{"formula": "Ni3CuSn3", "sg": "No. 8", "xc": "TM", "density of electronic states g(E) within roughly 0.2 eV on either side of the Fermi level [states/eV per atom]": 0.531}